| Compound | Space group | System | Method | Result |
|---|---|---|---|---|
| Al1 H1 O3 Sr2 | I4mm | at p = 3 GPa | DFT-PBEsol | static ε_r 11.3 |
| CdMgSSe | Cm | - | hybrid DFT (HSE06) | computed energy gap 2.65 eV |